Computed values

r2SCAN+D3(BJ)-ATM+SOC gives ZrTaNbVC4 [R3m] (+1% biaxial strain in the (0001) plane) (remark: doubtful: it includes the strain energy of another functional's geometry) an E(ε) − E(0) of 0.377 meV per atom. DFT-r2SCAN predicts that rhombohedral In3AlO6 [R3, No. 146] (ε_biax = -3.6% in the (0001) plane) has an E(ε) − E(0) of 39.21 meV per atom and an average of the two in-plane principal stresses (tension taken as positive) of -15.56 GPa. DFT-PBE predicts that Ag2CuSn [Pm] (+3.6% uniaxial strain along [010], other dimensions held) (remark: doubtful) has an E(ε) − E(0) of 7.130 meV per atom. GFN1-xTB (tight binding) gives rhombohedral In8P7As [R3, No. 146] (uniaxially strained by -1.2% along [0001]) an E(ε) − E(0) of 0.881 meV per atom and a longitudinal stress in uniaxial tension (+) or compression (−) of -0.965 GPa. PET-OMat-S (machine-learned potential) gives orthorhombic LiMnPO4 [Pnma, No. 62] (ε_biax = +2.4% in the (001) plane) an E(ε) − E(0) of 6.751 meV per atom and an average of the two in-plane principal stresses (tension taken as positive) of 3.934 GPa. PET-OMat-S (machine-learned potential) predicts that orthorhombic AuAg3In3Ga [Amm2, No. 38] (ε_biax = -1% in the (010) plane) has an E(ε) − E(0) of 1.022 meV per atom and an average of the two in-plane principal stresses (tension taken as positive) of -0.830 GPa. SCAN gives cubic VGe3 [Pm-3n, No. 223] (+2.4% [111] uniaxial strain, lateral dimensions fixed) (remark: doubtful) an E(ε) − E(0) of 2.948 meV per atom and a longitudinal stress in uniaxial tension (+) or compression (−) of 2.501 GPa. DFT-PBEsol gives monoclinic Y2ScIn3N6 [C2, No. 5] (uniaxially strained by +2.4% along [001]) an E(ε) − E(0) of 5.811 meV per atom and a longitudinal stress in uniaxial tension (+) or compression (−) of 5.995 GPa.